{"formula": "Pd3CuAg2", "sg": "P-3m1, #164", "xc": "DFT-r2SCAN", "remark": "metallic, and in good metals electrons carry most of the heat", "bulk/shear modulus ratio": 2.92, "vl [km s⁻¹]": 4.47, "transverse sound velocity [km s⁻¹]": 2.17, "mean sound velocity vm [km s⁻¹]": 2.44, "Debye temperature [K]": 293, "κph,min [W m⁻¹ K⁻¹]": 0.80}